Computed values

Q: What does r2SCAN+D4 give for trigonal Al₃AsO₆ (space group P3̄)?
A: The V/N is 10.4 Å³/atom.

Q: What does r2SCAN+rVV10 give for tetragonal BaPtH₄ (space group P4/m)?
A: The V/N is 13.8 Å³/atom.

Q: What does r²SCAN give for anti-Ruddlesden-Popper Ba₄Bi₂O?
A: The V/N is 37.6 Å³/atom.

Task: estimate the r2SCAN+rVV10 result for rhombohedral Ca₂O(OH)₂ (space group R3̄m).
Answer: V/N 11.3 Å³/atom